## stannite copper cadmium germanium selenide, Ag-on-Cd substitution, 1-in-5 replacement
PBEsol results
remark: doubtful
substitution energy: 0.9 eV

## Ag₂Au₅In₆Sb₂ (#1), Pb-on-In substitution (site 4 of 6), 1-in-12 replacement
r²SCAN results
substitution energy: 0.4 eV

## SrBeSbH (P3m1), As substituting for Sb, 1 in 9
PET-OMat-S+D3(BJ) (machine-learned potential) results
substitution energy: -0.4 eV

## CuPdZn₂ (#123), Ag-on-Pd substitution, 1-in-8 replacement
r²SCAN results
substitution energy: 1.3 eV